{"formula": "KYP₂S₆", "sg": "P-1", "xc": "r²SCAN", "closest P–S contact distance [angstrom]": 2.01, "closest Y–S contact distance [angstrom]": 2.79, "closest K–S contact distance [angstrom]": 3.15}
{"formula": "Ba₂MgIn₃Sn₄", "sg": "P-4m2", "xc": "r²SCAN", "calculated E_g [eV]": 0.0}
{"formula": "NiAuSe₂", "sg": "R-3m", "xc": "r²SCAN", "average QTAIM atomic volume of Ni [Å3]": 10.6, "average QTAIM atomic volume of Au [Å3]": 27.1, "average QTAIM atomic volume of Se [Å3]": 22.1}
{"formula": "SrCuAgSb₂", "sg": "I-4m2", "xc": "r2SCAN+rVV10", "average QTAIM atomic volume of Sr [Å3]": 20.5, "average QTAIM atomic volume of Cu [Å3]": 17.3, "average QTAIM atomic volume of Ag [Å3]": 21.7, "average QTAIM atomic volume of Sb [Å3]": 31.5}